When the reaction Ru(tmm)(CO)3 → C7H5O3Ru* + H* (by C-H scission, on the surface's metal atoms; Ru(tmm)(CO)3 = tricarbonyl(trimethylenemethane)ruthenium) on Cu(100) + ½ ML Cl (4-fold hollow, c(2×2)) (1.01 nm² of surface per supercell) is calculated with r2SCAN+rVV10 (remark: this method missed its lab check on barriers; a higher saddle may lie on the way), the activation barrier (from the adsorbed state) is 2.82 eV and the transition-state energy (relative to the separated reactants) is 2.35 eV. We ran transition-state theory on optB88-vdW//r2SCAN+rVV10 on Mo(CO)6 adsorbed on a full inhibitor layer of 1-octanethiol (bound by OctSH → C8H17S* + ½ H2; 5.6 per nm²) on pristine TiN(100) (1.78 nm² supercell, gas pressure 10 Pa) (remark: not checked against measurements; with estimated vibrations) and found that its log10 of the equilibrium fractional coverage by the intact molecule, ignoring reactions (250 °C) is -9.2. When the reaction Ru(EtCp)2 → C14H17Ru* + H* (by C-H scission; Ru(EtCp)2 = bis(ethylcyclopentadienyl)ruthenium) at a full inhibitor layer of butyl(dimethylamino)dimethylsilane (bound by SiMe2(nBu)(NMe2) → SiC8H20N* + ½ H2; 1.9 per nm²) on Ru (0001), bare (1.57 nm² supercell, gas pressure 10 Pa) is calculated with transition-state theory on r2SCAN+rVV10 (remark: not checked against measurements; an unconfirmed saddle; assumes that the H is carried off; the inhibitors move aside, over an unknown barrier; with estimated vibrations), the log10 of the net rate per site in s⁻¹, ignoring competing reactions (150 °C) is -0.8, the log10 of the net rate per site in s⁻¹, ignoring competing reactions (250 °C) is -1.0 and the log10 of the net rate per site in s⁻¹, ignoring competing reactions (350 °C) is -1.0. We ran HSE06-D3(BJ)//r2SCAN+rVV10 on the reaction Ru(tmm)(CO)3 → Ru(tmm)(CO)2* + CO (Ru(tmm)(CO)3 = tricarbonyl(trimethylenemethane)ruthenium) at a full inhibitor layer of (3-aminopropyl)triethoxysilane (bound by APTES + H* → SiC7H18NO2* + C2H6O; 0.7 per nm²) on methylated amorphous SiO2 (a model of SiOCH), with 2.8 Si-CH3 and 1.4 OH per nm² (1.45 nm² cell) (remark: not checked against measurements; one patch of a glass that a learned potential made; the slab may have a lower form) and found that its transition-state energy (relative to the separated reactants) is 1.22 eV, its activation barrier (from the adsorbed state) is 1.95 eV, its shift of the transition-state energy by the inhibitor (inhibited less uninhibited surface, each at its best site) is 0.07 eV, its reaction energy (from the separated reactants to the adsorbed products) is 1.16 eV and its reaction energy (from the separated reactants to the separated products) is 1.36 eV. We ran transition-state theory on ωB97M-V//r2SCAN+rVV10 on bis(ethylcyclopentadienyl)ruthenium adsorbed on β-Si$_3$N$_4$(0001) with Si-H and NH surface densities of 6.0 and 6.0 nm⁻² (1.50 nm² supercell, gas pressure 10 Pa) (remark: not checked against measurements) and found that its log10 of the equilibrium fractional coverage by the intact molecule, ignoring reactions (250 °C) is -5.7. We ran optB88-vdW//r2SCAN+rVV10 on the reaction N-H* + RuO4 → N-RuO3(OH)* on silicon (100)-(2×1) surface in which every dimer carries one NH$_2$ group and one hydrogen atom (NH$_2$ always on the same side of the row) (1.18 nm² of surface per supercell) (remark: not checked against measurements) and found that its reaction energy (from the separated reactants to the adsorbed products) is 0.07 eV. We ran r2SCAN+rVV10 on the reaction [C7H7N]H* + Hf(NMe2)4 → [C7H7N]Hf(NMe2)3* + HNMe2 (Hf(NMe2)4 = tetrakis(dimethylamido)hafnium) at a full inhibitor layer of p-toluidine (bound by toluidine + OH* → C7H8N* + H2O; 4.2 per nm²) on amorphous HfO$_2$ with 6.7 OH per 100 Å² of surface (1.19 nm² of surface per supercell) (remark: not checked against measurements; from a constrained structure, not a true saddle; one patch of a glass that a learned potential made) and found that its transition-state energy (relative to the separated reactants) is 3.85 eV and its activation barrier (from the adsorbed state) is 4.52 eV. When the reaction Ru(EtCp)(C7H8)* + H2 → RuH(C7H8)* + EtCpH on wurtzite CoO(0001) with 5.7 bridging OH per nm² (a model of cobalt's native oxide), carrying the product of Ru(EtCp)2 → C14H17Ru* + H* (by C-H scission, and then H2O leaves to the gas, taking the surface's OH with it) (1.40 nm² of surface per supercell) is calculated with optB88-vdW//r2SCAN+rVV10 (remark: not checked against measurements; other bonds change too; the precursor's own reaction is doubtful; this method nearly closes the oxide's gap), the reaction energy (from the separated reactants to the separated products) is 1.94 eV and the desorption energy of the gaseous product is 0.96 eV. We ran transition-state theory on rev-vdW-DF2//r2SCAN+rVV10 on the reaction Mo(CO)6 → Mo(CO)5* + CO* at a full inhibitor layer of aniline (bound by aniline → C6H6N* + ½ H2; 2.7 per nm²), less one molecule per cell, on W (110), bare (1.48 nm² supercell, gas pressure 10 Pa) (remark: not checked against measurements; an upper limit; with estimated vibrations) and found that its log10 of the reaction probability per collision (250 °C) is 0.0. When the reaction MoOF3* + H2 → MoHF3(OH)* on amorphous Ta$_2$O$_5$ with 4.7 OH nm⁻² after the reaction O-H* + MoOF$_4$ → O-MoOF$_3$* + HF (1.27 nm² of surface per supercell) is calculated with rev-vdW-DF2//r2SCAN+rVV10 (remark: not checked against measurements; one patch of a glass that a learned potential made; the precursor's own reaction is doubtful; the slab has a lower form), the activation barrier (from the adsorbed state) is 2.26 eV, the transition-state energy (relative to the separated reactants) is 2.20 eV and the reaction energy (from the separated reactants to the adsorbed products) is 1.14 eV. We ran transition-state theory on rev-vdW-DF2//r2SCAN+rVV10 on the reaction MoO2Cl2 → MoOCl2* + O* at a full inhibitor layer of CF3C2H4SH (bound by CF3C2H4SH → C3H4SF3* + ½ H2; 5.9 per nm²) on Mo (110), bare (1.54 nm² supercell, gas pressure 10 Pa) (remark: not checked against measurements; from a constrained structure, not a true saddle; its electronic state is in doubt; the top may be a constrained point on the way into the layer; with estimated vibrations) and found that its log10 of the rate constant of the reaction from the adsorbed state in s⁻¹ (400 °C) is -19.6. When the reaction aniline → NHPh* + H* (by N-H scission) on 2×1-reconstructed Ge(100) with both atoms of each dimer terminated by one H apiece (1.28 nm² supercell, gas pressure 10 Pa) is calculated with transition-state theory on r2SCAN+rVV10 (remark: this method missed its lab check on sticking probabilities), the Arrhenius activation energy of the reaction from the adsorbed state (250 °C) is 1.09 eV, the log10 of the prefactor of the reaction from the adsorbed state in s⁻¹ (250 °C) is 11.4, the log10 of the rate constant of the reaction from the adsorbed state in s⁻¹ (250 °C) is 0.9, the log10 of the reverse rate constant in s⁻¹ (250 °C) is 5.4 and the log10 of the forward rate per site in s⁻¹, ignoring the reverse reaction (250 °C) is -8.1. We ran r2SCAN+rVV10 on an inhibitor layer of trimethoxy(propyl)silane (bound by Si(nPr)(OMe)3 + H* → SiC5H13O2* + CH4O) on amorphous WO$_3$ surface bearing 4.1 OH groups per square nanometer, a model of the native oxide on W metal (1.46 nm² of surface per supercell) (remark: this method missed its lab check on layers' densities and losses; one patch of a glass that a learned potential made) and found that its saturation coverage (until sites run out or further molecules gain over 0.5 eV less than the first) is 2.0 molecules per nm². We ran transition-state theory on optB88-vdW//r2SCAN+rVV10 on tricarbonyl(2,3-dimethylbutadiene)ruthenium adsorbed on hydroxylated rutile SnO2(110), with 4.7 terminal OH and 4.7 bridging OH per nm² (1.29 nm² cell, gas at 10 Pa) (remark: not checked against measurements; sensitive to the slab's thickness) and found that its log10 of the equilibrium fractional coverage by the intact molecule, ignoring reactions (250 °C) is -7.0. When the reaction Ru(tmm)(CO)3 → Ru(tmm)(CO)2* + CO (Ru(tmm)(CO)3 = tricarbonyl(trimethylenemethane)ruthenium) at a full inhibitor layer of (dimethylamino)trimethylsilane (bound by SiMe3(NMe2) + H* → SiC3H9* + C2H7N; 2.8 per nm²), less one molecule per cell, on hydroxylated w-ZnO(0001) with 5.6 bridging OH nm⁻² (1.44 nm² supercell, gas pressure 10 Pa) is calculated with transition-state theory on rev-vdW-DF2//r2SCAN+rVV10 (remark: not checked against measurements; from a constrained structure, not a true saddle; the polar slab has an unscreened field; with estimated vibrations), the log10 of the net rate per site in s⁻¹, ignoring competing reactions (150 °C) is -15.4, the log10 of the net rate per site in s⁻¹, ignoring competing reactions (250 °C) is -12.7 and the log10 of the net rate per site in s⁻¹, ignoring competing reactions (350 °C) is -10.8. When the initial uptake of MoO2Cl2 with no inhibitor on bare Mo(110) versus aminated monoclinic HfO2(001), with 3.8 bridging NH2 and 3.8 bridging OH per nm² (precursor at 10 Pa) is calculated with transition-state theory on optB88-vdW//r2SCAN+rVV10 (no better than guessing on published processes) (remark: r2SCAN+rVV10 missed its lab check on sticking probabilities; first steps on ideal surfaces, not a film's selectivity; the slab has a lower form; this approach missed its lab check on selectivity; uptake on Mo(110) may be too high; uptake on nitrided HfO2 may be too high), the log10 of the uptake rate on Mo(110) over that on nitrided HfO2 (250 °C) is 0.1 and the log10 of the uptake rate on Mo(110) over that on nitrided HfO2 (400 °C) is 0.6. We ran transition-state theory on ωB97M-V//r2SCAN+rVV10 on the reaction [C6H6N]* + Ru(EtCp)2 → EtCp* + [C6H6N]Ru(EtCp) (Ru(EtCp)2 = bis(ethylcyclopentadienyl)ruthenium) at a full inhibitor layer of aniline (bound by aniline + OH* → C6H6N* + H2O; 3.3 per nm²) on OH-terminated hexagonal La$_2$O$_3$(0001) at a coverage of 10.0 OH nm⁻² (1.20 nm² supercell, gas pressure 10 Pa) (remark: not checked against measurements; from a constrained structure, not a true saddle; the slab has a lower form; the surface has many forms, and lower ones may exist; with estimated vibrations) and found that its Arrhenius activation energy of the reaction from the adsorbed state (250 °C) is 5.77 eV, its log10 of the rate constant of the reaction from the adsorbed state in s⁻¹ (250 °C) is -42.7 and its log10 of the reaction probability per collision (250 °C) is -53.3. When H2O adsorbed on a full inhibitor layer of butanethiol (bound by BuSH → C4H9S* + H*; 5.1 per nm²) on bare C54-TiSi$_2$(001) slab (1.57 nm² of surface per supercell) is calculated with r2SCAN+rVV10 (remark: the slab has a lower form), the shortest distance from the molecule's H to the surface's S is 2.27 Å and the net Bader charge of the adsorbed molecule is -0.05 e. When H2 adsorbed on amorphous TiO$_2$ slab with a surface OH density of 4.1 nm⁻² after a single ligand exchange between Mo(NMe2)4 and O-H* giving O-Mo(NMe2)3* and Me2NH (1.46 nm² of surface per supercell) is calculated with r2SCAN+rVV10 (remark: not checked against measurements; one patch of a glass that a learned potential made; the precursor's own reaction is doubtful), the molecular adsorption energy (negative if bound) is -0.05 eV.